Simulation summary

[PET-OMat-S (machine-learned potential)] Y3Pt2Ni [P21/m], Ca substituting for Y (next to 1 Ni and 6 Pt), 1 in 12: substitution energy E_sub = 0.7 eV
[r²SCAN] cubic La₄Sn₃ [I4̄3d], substitutional Sb impurity at the Sn site, sublattice concentration 1/12: substitution energy E_sub = -1.0 eV
[PET-OMat-S (machine-learned potential)] Cd2HgSe2Te [Cm], P substituting for Se (next to 2 Cd and 2 Hg), 1 in 12: substitution energy E_sub = 1.2 eV
[rev-vdW-DF2] Zr5CoPb3 [P63/mcm], Al substituting for Co, 1 in 4 (remark: doubtful: it includes the strain energy of another functional's geometry): substitution energy E_sub = -0.4 eV